DFT results

At the DFT-PBEsol level, substitutional Sn on the Al site in AlBNP (P3m1) (substitution level 1/9) shows a lattice constant a of 3.176 Å, a lattice constant c of 5.364 Å, a mean distance from the doped site to its 3 nearest neighbours of 2.135 Å and a change in volume per atom of 2.436 %.